DFT results

compound	symmetry	case	theory	remark	result
fluorinated wurtzite ZnO(0001), with 5.6 bridging F per nm²	-	recoil ejection of F from the surface, kick along the outward normal to the F atom, which has 3 F-Zn bonds to the surface and lies 0.01 Å below the highest atom, 1.08 nm² cell at 0 K	PBEsol on r²SCAN geometries	not checked against measurements; not converged with the k-mesh	frozen-atom removal energy (to take neutral F far away with every atom frozen) 5.30 eV
additional lithium atom in the amorphous Ta50N32O18 matrix	-	relaxed from the largest voids, mean over sites	RPBE on r²SCAN geometries	not checked against measurements; a learned potential made the glass; the glass settled further at some sites	solution energy (against bulk Li) -1.08 eV
InN:Se (P6₃mc) with [Se] = 8.9×10²⁰ cm⁻³ (2.78% of N sites)	-	periodic array of neutral dopants, at the undoped r2SCAN lattice, no spin-orbit coupling	HSE06 on r²SCAN geometries	not checked against measurements	shift of the valence band edge on doping (aligned at the host's cores) -0.038 eV; spectral weight kept by the valence band edge 97 %; share of the valence band edge on Se 1.6 %; shift of the conduction band edge on doping (aligned at the host's cores) -0.081 eV; spectral weight kept by the conduction band edge 98 %; share of the conduction band edge on Se 0.9 %
N_O point defect close to the interface of amorphous SiO2 on amorphous InGaZnO4	-	0.8 Å into the amorphous InGaZnO4 from interface 1, at a site bonded to 1 Ga + 1 In + 1 Si	HSE06	one site in one model; a metastable level; the glass itself may hold the carrier; includes a wider rearrangement of the stack; not converged with the cell's size; this method missed its lab check; includes rebonding	mass-weighted displacement ΔQ between the charge states (+2/+1) 29.2 amu^½ Å
clean Si(001)-(2×1) surface	-	reaction Si3H8(g) → Si3H7* + H* (dissociative adsorption) at facing atoms of two dimer rows (bare Si and bare Si), 2.36 nm² cell	rev-vdW-DF2//r²SCAN+rVV10	not checked against measurements	adsorption energy before reaction (negative if bound) -0.73 eV; reaction energy (from the separated reactants to the product) -2.12 eV
magnesium aluminum oxide spinel	Fd-3m	point defect Ar_i	r2SCAN	-	distance from the Ar atom to its nearest neighbour, Mg (charge +2) 2.51 Å; distance from the Ar atom to its nearest neighbour, Mg (charge +1) 2.45 Å; distance from the Ar atom to its nearest neighbour, Mg (charge 0) 2.40 Å
non-crystalline In-Zn oxide of metal composition In:Zn = 1:2	-	O atom (bonded to 2 In and 2 Zn; 2.94 Å from the defect) at an O vacancy (charge 0; the missing O was bonded to 2 In and 2 Zn; nearest metals Zn at 1.5 Å, Zn at 1.6 Å, In at 2.3 Å, In at 2.6 Å and Zn at 2.9 Å)	r2SCAN	not checked against measurements; a learned potential made the glass; with the core hole its sign may differ	initial-state O 1s binding-energy shift (relative to its element's mean in the defect-free film) 0.23 eV; initial-state O 1s binding-energy shift (relative to the same atom without the defect) -0.12 eV
hydroxylated α-Al2O3(0001), with 15.3 bridging OH per nm²	-	reaction O-BCl2* + H2O → O-BCl(OH)* + HCl (co-reactant's ligand exchange; following O-H* + BCl3 → O-BCl2* + HCl; the grafted B is bonded to one O of the surface), 1.37 nm² cell	HSE06-D3(BJ)//r²SCAN+rVV10	not checked against measurements	adsorption energy before reaction (negative if bound) -0.66 eV; reaction energy (from the separated reactants to the separated products) -0.57 eV; reaction energy (from the separated reactants to the separated products, at the best site found) -0.67 eV; reaction energy (from the separated reactants to the adsorbed products, before desorption) -1.03 eV; desorption energy of the gaseous product 0.47 eV
slab model of the tetragonal Hf0.5Zr0.5O2 (112) surface (P42/nmc, free-standing, 8 cation layers)	-	indexed on a 3.6 × 3.6 × 5.2 Å cell, Hf and Zr in alternate planes, with 2 H2O taken up on each face per 37 Å² cell	LDA on r²SCAN+rVV10 geometries	not checked against measurements; it may have no barrier to the lower form; only metastable	energy relative to the bulk monoclinic (P21/c) phase and free H2O at 0 K 118.0 meV per cation
wurtzite aluminium nitride	-	point defect Sb_N, net spin 2 μB at charge +2 and 1 μB at charge +1	HSE06	the spin is unsure; such energies were too low in their lab check	vertical emission energy if radiative (electron capture at charge +2) 3.52 eV; vertical photoionization energy (electron release from charge +1) 4.83 eV; vertical emission energy if radiative (hole capture at charge +1) 0.76 eV; vertical photoionization energy (hole release from charge +2) 2.07 eV
individual P atom on the (110) surface of Nb	-	-	r²SCAN+rVV10	-	distance to the nearest Nb atom (at the easiest hop's saddle) 2.39 Å; height above the clean surface's outermost atom (at the easiest hop's saddle) 1.74 Å; Bader charge (at the easiest hop's saddle) -1.06 e; magnitude of its Hirshfeld spin moment (at the easiest hop's saddle) 0.00 μB
hafnon (hafnium orthosilicate)	-	Ti_Hf-Al_Si complex, charge +2, spin 3/2, about C1 symmetry, nucleus: Ti with 7 O at 1.93 to 2.30 Å, part of the defect, 4.64 Å from the atom with the most spin	DD-PBE0 on HSE06 geometries	transition-metal guests' couplings missed their lab check; much of the isotropic part may be the PAW potential's error; the orbital term is left out, and may be large	isotropic ⁴⁷Ti hyperfine coupling a 1.59 MHz
bare Pd(111)	-	Al atom (in C2H6Al; bonded to 2 C, and to 3 Pd of the surface) of the adsorbed product of the step AlMe3 → AlMe2* + Me*, coverage 0.95 per nm²	PBEsol ΔSCF on r²SCAN+rVV10 geometries	not checked against measurements; the product may have lower forms	core-level Al 2p3/2 binding-energy shift (relative to Al bonded to 3 C in gaseous AlMe3, after adding the adsorbate-free surface's work function) -1.34 eV
substitutional F at the O site in a-InGaZnO with In:Ga:Zn = 2:3:1	-	at an O site originally bonded to Ga at 1.87 Å, Ga at 1.93 Å, In at 2.18 Å, Fermi level at the conduction band minimum, against ½F2 and ½O2	DD-PBE0	a learned potential made the glass; not checked against measurements; one site in one model	formation energy (charge -1) 1.18 eV
rock-salt PbSe	Fm-3m	Fe on Pb's site	r²SCAN+rVV10 with HSE06 band edges	this method missed its lab check	highest stable charge 1 e; lowest stable charge 0.00 e
amorphous phase of In-Ga-Zn-O with 1:2:1 cation stoichiometry	-	In atom (bonded to 6 O at 2.15 to 2.30 Å), defect-free, quenched sample 6	r²SCAN with semicore states	such values missed their lab check, which had only other elements; a learned potential made the glass	quadrupole coupling C_Q of ¹¹⁵In 219 MHz
α-cristobalite SiO2(101) with 4.9 NH2 per nm²	-	band of the N-H stretch of weakly hydrogen-bonded NH2 bonded to Hf and Si (the lower in wavenumber of 2 such; one mode per cell) at the reacting site after the step N-H* + Hf(NEtMe)4 → N-Hf(NEtMe)3* + HNEtMe, 1.6 nm² cell	PBEsol	not checked against measurements; one of several forms of this termination; the product may have lower forms	infrared intensity (per cell, field normal to the surface) 0.7 km/mol
the gas-phase ion-pair formation e⁻ + TeCl(NHtBu) → TeCl⁻ + NHtBu⁺ (rearranged) + e⁻	-	-	PBE0-D3(BJ)//ωB97X-D3(BJ)	not checked against measurements	thermochemical threshold energy at 0 K 4.90 eV
gas-phase dissociative ionization e⁻ + Ge(hmds)(OH) → Ge(OH)⁺ + hmds + 2 e⁻	-	hmds: bis(trimethylsilyl)amido	ωB97M-V//ωB97X-D3(BJ)	not checked against measurements	thermochemical threshold energy at 0 K 10.68 eV
decomposition of chemisorbed or physisorbed CH2CH to surface-bound C2H2 and H on Co/Si-terminated CoSi2(110)	-	-	RPBE//rev-vdW-DF2	not checked against measurements	reaction energy (each species adsorbed separately) 0.22 eV
NbAl3 (niobium trialuminide)	I4/mmm	vacancy-assisted Sb migration, on Al's site, paired with a vacancy of Al, rich limits set by the pure elements or spontaneous vacancies, ignoring other compounds	RPBE on r²SCAN geometries	the same calculation in r2SCAN missed its lab check; diffusion in real samples may be far faster	activation energy of diffusion with equilibrium vacancies (Nb-rich) 1.82 eV; activation energy of diffusion with equilibrium vacancies (Al-rich) 2.38 eV
a 5-atom Mn cluster on Ag(111)	-	unreacted with the surface	r²SCAN+rVV10	this method missed its lab check	energy of the heaped or upright form less the flat-lying form 0.51 eV
an extra Rh atom in densified amorphous SiO2	-	charge -1, Fermi level at mid-gap, mean over cells' lowest sites	r²SCAN+rVV10 on r²SCAN geometries	not checked against measurements; the glass is a bond-switching model	solution energy (against bulk Rh) 5.14 eV; solution energy (against a free Rh atom) -0.65 eV
added Ni atom in borophosphosilicate glass, 3 B + 2 P per 14 Si	-	charge +1, Fermi level at mid-gap, mean over cells' lowest sites	r²SCAN+rVV10 on r²SCAN geometries	not checked against measurements; the glass is a bond-switching model	solution energy (against bulk Ni) 1.58 eV; solution energy (against a free Ni atom) -3.27 eV
bare W(110) surface	-	intact adsorbed WF6, coverage 0.88 per nm²	r²SCAN on r²SCAN+rVV10 geometries	at best metastable, as a reacted form is lower	work function with the adsorbate 5.52 eV
TaCl5 adsorbed on the hydroxylated (010) surface of β-Ga2O3 bearing 5.8 terminal OH/nm² and 5.8 bridging OH/nm²	-	coverage 0.73 per nm², intact	RPBE-D3//r²SCAN+rVV10	not checked against measurements; a bond of the surface opens	adsorption energy (negative if bound) -1.75 eV
individual Bi atom on the (110) surface of Cu	-	-	transition-state theory on RPBE with r²SCAN+rVV10's prefactor	the same calculation in r2SCAN+rVV10 missed its lab check on barriers	rate per path of hopping in the easiest direction (25 °C) 4.4e+07 s⁻¹; rate per path of hopping in the easiest direction (100 °C) 3.4e+08 s⁻¹; rate per path of hopping in the easiest direction (250 °C) 3.6e+09 s⁻¹; rate per path of hopping in the easiest direction (400 °C) 1.3e+10 s⁻¹
α-germanium monoselenide	-	point defect Pd_i	r²SCAN+rVV10	-	distance from the Pd atom to its nearest neighbour, Ge (charge +2) 2.35 Å; distance from the Pd atom to its nearest neighbour, Ge (charge +1) 2.37 Å; distance from the Pd atom to its nearest neighbour, Ge (charge 0) 2.38 Å
h-boron nitride	P63/mmc	Mg_B-C_B complex, at the measured lattice, charge +1, C1 symmetry	RPBE	-	bond length C-N (the shortest at the defect) 1.312 Å
cubic zinc(II) sulfide	-	diffusion of interstitial Mg, path: the lowest for long-range travel, charge +2	r2SCAN	not checked against measurements	migration barrier 0.91 eV
intermediate in the aqueous cleavage of the Si-C bond of Si(OH)-CH2 at a corner of the cage Si4(CH2)6, whose other corners bear H (a cluster model of SiC) by water	-	3 further explicit waters, in pure water, dissociative path; at this point: with the bond broken and nothing in its place	ωB97M-V/SMD//B3LYP-D4	-	intrinsic atomic orbital charge on the central Si 1.58 e; intrinsic atomic orbital charge on the leaving C -0.87 e
reaction CuI* + Al* → AlI* + Cu* on Al-terminated θ-CuAl2(001) precovered with 15.7 Al per nm²	-	1.46 nm² cell	harmonic transition-state theory on optB88-vdW//rev-vdW-DF2	the same calculation in rev-vdW-DF2 missed its lab check on clean surfaces' barriers; the surface itself rearranges; it may split as it lands; the barrier may be too low, as DFT didn't follow the whole path; DFT didn't follow the whole path	log10 of the forward rate constant in s⁻¹ (200 °C, per site at unit coverages) 8.7; log10 of the forward rate constant in s⁻¹ (300 °C, per site at unit coverages) 9.3; log10 of the forward rate constant in s⁻¹ (400 °C, per site at unit coverages) 9.8